Computed values

Crystal & Case & Functional & Remark & k_stretch(S–In) for the 4 nearest In atoms [eV/Å²] \\
\hline
indium arsenide & As-site S, charge +1 & DFT-PBEsol & the host's gap nearly or wholly closes in this functional & 2.2 \\